PBEsol on HSE06 geometries predicts that silicon substituting for zirconium (Si$_{Zr}$) in monoclinic ZrO$_2$ (charge +1, spin 1/2, about C1 symmetry, nucleus: Zr with 7 O at 2.03 to 2.29 Å, 2.12 Å from the atom with the most spin) (remark: the isotropic part is numerically unsure by about 3 MHz; the isotropic part lacks core polarization) has an a$_{iso}$(⁹¹Zr) of 8.64 MHz.
HSE06 predicts that a fluorine–vacancy defect pair (F$_{O}$–V$_{O}$) in HfZrO$_4$ in Pc, no. 7 (polar orthorhombic phase, Hf and Zr in alternate (001) planes, charge 0, spin 1/2, on the O site with 2 Hf and 1 Zr at a mean 2.11 Å and the O site with 2 Hf and 2 Zr at a mean 2.19 Å, about C1 symmetry, nucleus: Zr with 6 O at 2.05 to 2.27 Å, 3.53 Å from the atom with the most spin) (remark: hardly checked against measurements for such a metal; much of the isotropic part may be the PAW potential's error; the isotropic part is numerically unsure by about 3 MHz; the orbital term is left out, and may be large; the isotropic part lacks core polarization) has an a$_{iso}$(⁹¹Zr) of -17.5 MHz.